According to optB86b-vdW, a neutral gallium monovacancy (VGa) in hexagonal ordered TiPdIn0.5Ga0.5 (space group P-6m2, #187) (36 atoms/cell) has a D(E) averaged from about 0.4 eV below to about 0.4 eV above EF of 0.768 states/eV per atom.
At the SOGGA level, Ba2Pd5B4 (space group C2/m) shows a D(E) averaged from about 0.4 eV below to about 0.4 eV above EF of 0.290 states/eV per atom.
According to hybrid DFT (HSE06), cadmium substituting for aluminum (CdAl) (site 1 of 3) in tetragonal Ru7CuAl6 (space group P4/mmm, #123) (doped with 16.7% cadmium) has a D(E) averaged from about 0.4 eV below to about 0.4 eV above EF of 0.743 states/eV per atom.
At the r²SCAN+SOC level, vanadium substituting for tungsten (site 1 of 5) in orthorhombic TaW5Mo (space group Fmm2, #42) (doped with 5% vanadium) shows a D(E) averaged from about 0.4 eV below to about 0.4 eV above EF of 0.421 states/eV per atom.
At the optB88-vdW level, neutral antisite zirconium on the gallium sublattice (ZrGa) in hexagonal Zr4GaSnN2 (space group P-6m2, #187) (32 atoms/cell) shows a D(E) averaged from about 0.4 eV below to about 0.4 eV above EF of 0.469 states/eV per atom.
According to r²SCAN+rVV10, tetragonal MnFeCo2 (space group P4/mmm, #123) has a D(E) averaged from about 0.4 eV below to about 0.4 eV above EF of 0.507 states/eV per atom, a spin polarization around the Fermi energy of 21.32 % and a highest spin moment of any atom of 3.167 μB.
At the vdW-DF2 level, tetragonal VRu2Ni (space group P4/mmm, #123) shows a D(E) averaged from about 0.4 eV below to about 0.4 eV above EF of 0.853 states/eV per atom.
At the DFT (r2SCAN) level, yttrium substituting for lutetium (YLu) in tetragonal LuPt2Si2 (space group P4/nmm, #129) (substitution level 1/8) shows a D(E) averaged from about 0.4 eV below to about 0.4 eV above EF of 0.409 states/eV per atom.
At the HSE12s level, AlB2-type niobium diboride shows a D(E) averaged from about 0.4 eV below to about 0.4 eV above EF of 0.284 states/eV per atom.
At the HSEsol level, germanium substituting for sulfur (GeS) in cubic Cu3AsS4 (space group P-43m, #215) (substitution level 1/16) (remark: doubtful: the average over energy may be far from the value at the Fermi level itself, and can even change the other way) shows a D(E) averaged from about 0.4 eV below to about 0.4 eV above EF of 0.201 states/eV per atom.
According to DFT (r2SCAN), zirconium substituting for tantalum (Zr_Ta) in tetragonal TaVW4Mo2 (space group P-4m2, #115) (substitution level 1/4) has a D(E) averaged from about 0.4 eV below to about 0.4 eV above EF of 0.462 states/eV per atom.
According to AM05, silver substituting for palladium (AgPd) (site 2 of 2) in monoclinic YPd4P2 (space group C2/m, #12) (substitution level 1/16) has a D(E) averaged from about 0.4 eV below to about 0.4 eV above EF of 0.411 states/eV per atom.